Simulation summary

r2SCAN ΔSCF on r2SCAN+rVV10 geometries predicts that a C atom (in a molecule with no bond to the surface; bonded to O and Co; one of 2 alike) of intact adsorbed CoCp(CO)2 on α-Al2O3 (0001) (hydroxylated, bridging OH: 15.3 nm⁻²) (coverage 0.73 per nm²) (remark: not checked against measurements) has an initial-state part of the C 1s shift (relative to C bonded to O and Co in gaseous CoCp(CO)2) of 0.13 eV.

rev-vdW-DF2//r2SCAN+rVV10 predicts that (2×1)-reconstructed Si(100) with one Br on every dimer atom after Br→F exchange of 5.1 per nm² (1.18 nm² cell) (remark: r2SCAN+rVV10 missed its lab check on level shifts) has a vacuum-level shift ΔE_vac from the unmodified surface, with the slab-interior potential as reference of 0.52 eV.

harmonic transition-state theory on RPBE//rev-vdW-DF2 predicts that the reaction TiCp2* → Ti(cyclo[CCHCHCHCH])(Cp)* + H* on Si-terminated TiSi(210) (axes b < c < a) (remark: an adsorbate's ring lies on the surface, and has nearly left its metal) has a log10 k_b (s⁻¹ per site, unit coverages) at 300 °C of 9.8.

ωB97M-V//ωB97X-D3(BJ) predicts that the gas-phase oxidative addition WCp2 + H2O → WHCp2(OH) (remark: this method missed its lab check on transition metals' reaction enthalpies; strong spin-orbit coupling is left out) has a Δ_rG(300 °C, 1 bar) of -41.6 kJ/mol and a Δ_rG(400 °C, 1 bar) of -25.8 kJ/mol.

r2SCAN on HSE06 geometries predicts that a pair made of niobium substituting for zirconium and a native oxygen interstitial in monoclinic ZrO2 (P21/c) (charge -2, spin 1/2, about C1 symmetry, nucleus: O with 1 Nb at 2.04 Å, 3 Zr at 2.14 to 2.85 Å and 1 O at 2.32 Å, 2.04 Å from the atom with the most spin) (remark: in a test radical the isotropic part was over 25% off the all-electron value) has a Fermi contact hyperfine coupling a_iso of ¹⁷O of -1.74 MHz and an electron–nuclear dipolar coupling constant T for ¹⁷O (A∥ = A_iso + 2T) of -4.03 MHz.

DD-r2SCAN predicts that a pair made of aluminum substituting for silicon and a vacancy on the oxygen sublattice in quartz (SiO2) (P3221) (net spin 0 μB at charge +1 and 1 μB at charge 0, in a metastable form at charge 0) (remark: one charge is never the lowest (negative U); such values missed their lab check) has a vertical optical emission energy, conduction band to defect, charge +1 before capture of 0.95 eV, an E_abs for electron photoemission to the conduction band from q = 0 (vertical) of 4.87 eV, an E_em for hole capture at q = 0 (vertical, if radiative) of 5.71 eV and an optical ionization energy (vertical) for hole detrapping from charge +1 of 9.63 eV.

detailed balance with unit sticking on rev-vdW-DF2 predicts that Al(N(CH3)2)2(Me-amd) on Al/Co-terminated CoAl(110) (Me-amd: N,N'-dimethylacetamidinate) (remark: this method missed its lab check on binding energies) has a common logarithm of the desorption rate coefficient k_des in s⁻¹ at 200 °C of -0.8.

r2SCAN + T-matrix gives a copper interstitial in zinc-blende InP (F-43m) (charge +1) (remark: not checked against measurements; the defect's scattering is probably a little low; a charged defect's resonance can depend on the cell's size; rough, as an atom is too loosely held to be harmonic) a frequency of the lowest phonon-scattering resonance, sharp or broad, determined from scattering phase shifts of 1.3 THz.

rev-vdW-DF2//r2SCAN+rVV10 predicts that ClF3 on clean GaN(10-10) (coverage 1.01 per nm², reacted: split into Cl (on N) and 3 × F (on Ga), 3 Cl-F bonds opened) (remark: not checked against measurements) has an adsorption energy of the reacted state relative to the gas-phase molecule (negative if exothermic) of -7.35 eV.

LAK ΔSCF on r2SCAN geometries predicts that an O atom (neighbours In at 1.99 Å (which has 4 O), In at 2.15 Å (5 O), In at 2.21 Å (5 O); 1.94 Å from the defect) at an O vacancy (charge +2; the missing O was bonded to 3 In; nearest metals In at 1.9 Å, In at 2.0 Å, In at 2.2 Å, In at 3.7 Å and In at 3.9 Å) in a-InZnO (In:Zn = 5:1) (remark: not checked against measurements; a learned potential made the glass; without the cell's charged background, about 0.2 eV higher per unit of positive charge) has an O 1s binding energy relative to the average for oxygen in the defect-free film of 0.39 eV.

DD-PBE0 on HSE06 geometries predicts that a pair made of hafnium substituting for gallium and lithium substituting for gallium in monoclinic Ga2O3 (charge +1, spin 1, on the Ga site with 4 O at a mean 1.84 Å and the Ga site with 6 O at a mean 2.00 Å, about C1 symmetry, nucleus: Ga with 6 O at 1.93 to 2.06 Å, 2.01 Å from the atom with the most spin) (remark: the isotropic part lacks core polarization) has a ⁶⁹Ga isotropic hyperfine coupling of -32.9 MHz and an axial hyperfine coupling constant b of ⁶⁹Ga (with A∥ = a + 2b) of -0.45 MHz.

harmonic transition-state theory on RPBE//rev-vdW-DF2 predicts that the W(110) surface reaction step WOF4(s) + Si(CH3)3(s) → WOF3(s) + SiF(CH3)3(s), with (s) denoting an adsorbed surface species (remark: the path may rise further; only an estimate, as no saddle converged; further bonds break past the saddle) has a log10 k_b (s⁻¹ per site, unit coverages) at 300 °C of -8.6.

HSE06 on r2SCAN geometries predicts that an O atom (bonded to 2 In and 2 Zn; 2.72 Å from the defect) at an O vacancy (charge 0; the missing O was bonded to 1 In, 1 Ga and 1 Zn; nearest metals In at 1.3 Å, Ga at 1.7 Å, Zn at 3.2 Å, In at 3.4 Å and Zn at 3.5 Å) in amorphous mixed oxide of indium, gallium and zinc in the atomic proportions 1:2:1 (remark: such values missed their lab check; a learned potential made the glass; includes a lasting rearrangement of the glass; the sign means little, as η is near 1) has a C_Q(¹⁷O) of 3.78 MHz.

r²SCAN predicts that a near-interface Si dangling bond backed by three O, SiO2 on Si(110) (4.3 Å into the amorphous SiO2 from interface 2, total charge 0, reaction: Si• + H2O → Si-OH + H) (remark: one path at one site in one model; an end point may not be fully relaxed; the climb out of an intermediate well exceeds this barrier; more than one step, with one saddle converged; not checked against measurements) has an activation barrier in the forward direction of 0.14 eV.

ωB97X-D3(BJ) gives the activated complex of the gas-phase reaction in which Si2Cl6 silylates ZrCl4 to yield Zr(SiCl3)Cl3 and SiCl4 (singlet path) a Mayer bond order (MBO) of the additional Zr–Si bond linking the reactants of 0.14 and a q_Hirshfeld (first reactant fragment) of -0.10 e.

r2SCAN ΔSCF predicts that a vacancy of Zn next to a vacancy of Zn in zinc-blende ZnSe (F-43m) (charge -2, atom: Se with 3 Zn at 2.38 to 2.41 Å, 2.3 Å from the defect) (remark: such values missed their lab check, which had only other elements) has a Se 3d binding energy shift with respect to the pristine bulk of -1.42 eV, an initial-state contribution to the Se 3d core-level shift relative to the perfect crystal of -1.44 eV and a core-hole screening component of the selenium 3d XPS chemical shift vs. the defect-free crystal of 0.02 eV.